First-principles data

| Compound | Symmetry | System | Functional | Substitution energy [eV] |
|---|---|---|---|---|
| VWN<sub>2</sub> | Imm2 | Mn incorporated on the vanadium sublattice, substitution level 1/8 | r2SCAN | 1.2 |